Calculated properties

| Formula | Symmetry | Case | Theory | Remark | Initial-state ΔEB(Si 2p), defective minus perfect crystal, for a single atom 4.3 Å from the defect centre (lower signed value of 2 site types there) [eV] | Si 2p BE(defective) − BE(pristine), initial state only, single atom, higher-valued of 2 kinds of site at 4.3 Å from the defect centre [eV] | Initial-state ΔBE(Si 2p) vs. defect-free crystal (single atom at r = 5.9 Å from defect center) [eV] | Initial-state ΔBE(Si 2p) vs. defect-free crystal (single atom at r = 6.4 Å from defect center) [eV] |
|---|---|---|---|---|---|---|---|---|
| diamond cubic elemental silicon | Fd-3m, #227 | B interstitial (B_i), net charge -1 e | r2SCAN | such values missed their lab check; one k-point can split like atoms by about 0.3 eV; the frozen core may make Si's shifts 10 to 20% too large | -0.40 | -0.23 | -0.39 | -0.29 |